1. Li2WS4 (I-42m): r2SCAN+rVV10 volume 24 Å³/atom
2. tetragonal TiCu₂Al (P4/mmm): HSE12 density of states within about 0.2 eV of the Fermi level 0.350 states/eV per atom, spin polarisation near the Fermi level 3.25 %, largest spin moment on one atom 0.880 μB
3. zircon-type HfSiO₄, (001) in-plane biaxial strain of +1%, no out-of-plane cell relaxation: HSE06 mean distance to the nearest neighbour 1.712 Å, shortest distance from Hf to its first shell of neighbours 2.135 Å, longest distance from Hf to its first shell of neighbours 2.250 Å
4. monoclinic InGaAlTe₃ (Cm), under biaxial strain of +2.4% in the (001) plane: rev-vdW-DF2 calculated smallest direct gap 1.002 eV
5. Pb4MgSe3Te2 (R-3m): PET-OMat-S (machine-learned potential) bulk modulus 44 GPa
6. monoclinic MgHfSi₂O₇ (C2): HSE06 onset of strong absorption (10 per μm) 7.631 eV, reflectance at 589 nm 6.715 %, refractive index at 589 nm 1.700, extinction coefficient at 589 nm 0.000, refractive index at 193 nm 1.920, extinction coefficient at 193 nm 0.000
7. cubic Ni₃Si (Pm3̄m), under +2.4% shear between [110] and [001]: HSE06 density of states within about 0.2 eV of the Fermi level 0.330 states/eV per atom, mean Fermi velocity 1.927 10⁵ m/s, energy relative to the unstrained cell 2.623 meV/atom, shear stress 3.347 GPa
8. tetragonal Mn₄Fe₂PbSi (P4̄m2): SevenNet-l3i5 (machine-learned potential) (remark: doubtful: it relaxed to a cell whose proportions differ from the given one's by over 8%) lowest optical phonon at the zone centre (negative if imaginary) 81.61 cm⁻¹
9. trigonal ordered Hg₀.₂₅Zn₀.₇₅S (P3m1), (0001) in-plane biaxial strain of +2%, no out-of-plane cell relaxation: GW (G0W0 from r2SCAN) calculated band gap 1.9 eV
10. trigonal TaSn₃S₈ (P3̄m1), under biaxial strain of -1.5% in the (0001) plane: r2SCAN+D3(BJ) strain normal to the (0001) plane 0.904 %
11. tetragonal In₄N₂AsSb (P4̄m2), uniaxial strain ε = +0.5% along [100]: PBEsol volume 22 Å³/atom
12. trigonal PbHg₂S₃ (P3m1): AM05 (remark: doubtful: it includes the strain energy of another functional's geometry) formation energy -0.2 eV/atom
13. tetragonal Ca₄Al₄P₄CN₃ (I4mm), at the lattice parameters of Ca₄Fe₄P₄CN₃: LDA density of states within about 0.4 eV of the Fermi level 0.300 states/eV per atom
14. tetragonal In₄AlP₃Bi₂ (I4̄m2): PBEsol (remark: without LO-TO splitting) highest zone-center phonon 311 cm-1
15. BaPb2Te3 (P-3m1), -0.5% biaxial strain in the (0001) plane: GLLB-SC electron effective mass 0.22 m_e
16. YPdAl5 (P4/mmm), -0.5% uniaxial strain along [100]: HSE06 calculated band gap 0.0 eV
17. triclinic Na₂Ba₂UO₂S₄ (P1̄), under biaxial strain of +1.5% in the (001) plane: PBEsol (remark: without LO-TO splitting) highest zone-center phonon 665 cm-1
18. hexagonal BaHfSe₃ (P6₃/mmc): PET-OMat-S (machine-learned potential) lowest optical phonon at the zone centre (negative if imaginary) -63.66 cm⁻¹
19. 6H-ZnS (P6₃mc), uniaxially strained by +3% along [112̄0], zero transverse strain: PBEsol calculated band gap 1.9 eV [experiment: unstrained ZnS (6H, P63mc): band gap 3.84 eV]
20. hexagonal SrHOCl (P6₃mc): r2SCAN electron effective mass 0.42 m_e
21. tetragonal FeIr₄Al₃ (P4/mmm): MACE-MPA-0 (machine-learned potential) shear modulus (Hill average) 96.08 GPa, Young's modulus (Hill average) 256.8 GPa, elastic constant C11 412.8 GPa, elastic constant C12 149.0 GPa, elastic constant C13 226.3 GPa, elastic constant C33 324.4 GPa
22. rhombohedral Au₂TeBr₆ (R3̄): TM calculated smallest direct gap 1.429 eV
23. cubic HfSb (Fm3̄m): PBEsol density of states within about 0.2 eV of the Fermi level 0.582 states/eV per atom, mean Fermi velocity 6.919 10⁵ m/s, energy relative to the P63/mmc structure 123.4 meV/atom
24. orthorhombic Al₂Se₃ (Pna2₁), 3 GPa: evGW0@PBEsol calculated band gap 1.7 eV [experiment: Al2Se3 (defect wurtzite, P63mc) at ambient pressure: band gap 3.1 eV (300 K)]
25. monoclinic NaMnO₂ (P2/c), uniaxial strain ε = -1.5% along [001]: r2SCAN magnetic moment 0.0 μB/atom
26. orthorhombic Mg₃YLu₂Co₂Au (Amm2): LDA density of states within about 0.2 eV of the Fermi level 0.776 states/eV per atom
27. monoclinic AgGe₂Te₃ (C2/m), C2/m site ordering: HSE06 density of states within about 0.4 eV of the Fermi level 0.344 states/eV per atom
28. triclinic C₁₄H₄S₁₂ (P1̄): HSE06+D3 calculated band gap 2.1 eV
29. tetragonal FeSn₄ (P4/mcc): N12 formation energy -0.2 eV/atom
30. tetragonal Cs₂MnCl₄ (I4/mmm): HSE06 (remark: not the ground state) elastic constant C33 32.60 GPa, elastic constant C44 5.19 GPa, largest spin moment on one atom 4.637 μB, Poisson's ratio (Hill average) 0.299, longitudinal speed of sound in a polycrystal 2.974 km/s, transverse speed of sound in a polycrystal 1.592 km/s [experiment: ordered moment 4.9 μB (α (low-temperature, K2NiF4 type), for Mn, 4.2 K, neutron diffraction)]
31. tetragonal FePt₃Zn₂ (P4/mmm): PBEsol (remark: without LO-TO splitting) highest zone-center phonon 207 cm-1
32. orthorhombic ordered Mg₀.₂Cd₀.₄Zn₀.₄O (C222): optB88-vdW (remark: doubtful: it includes the strain energy of another functional's geometry) energy relative to the I-4m2 order -3.627 meV/atom